Calculated properties

crystal & case & method & shortest C–F bond length [angstrom] & longest C–F bond length [angstrom] & length of the C–C bond [angstrom] & C–N bond length to the surface [angstrom] & Δz above the uppermost heavy atom of the adsorbate-free surface [angstrom] \\
\hline
pristine GaN (10$\bar{1}$0) facet & C atom (bonded to 2 F and C, and to N of the surface; one of 2 alike) of intact adsorbed hexafluorobutadiene, coverage 1.01 per nm² & r²SCAN+rVV10 & 1.37 & 1.39 & 1.55 & 1.43 & 1.4 \\